[DD-RSH-CAM] orthorhombic antimony(III) selenide (Pnma, #62), point defect As(Sb), 4c site, 5-fold coordinated by selenium, average site–Se distance 2.84 Å (remark: this charge state isn't settled): As–Se nearest-neighbour bond length for charge +2 = 2.38 angstrom, As dopant offset from the lattice site at q = +2 = 0.44 angstrom, As–Se nearest-neighbour bond length for charge 0 = 2.38 angstrom, As dopant offset from the lattice site at q = 0 = 0.26 angstrom, As–Se nearest-neighbour bond length for charge -2 = 2.39 angstrom, As dopant offset from the lattice site at q = -2 = 0.85 angstrom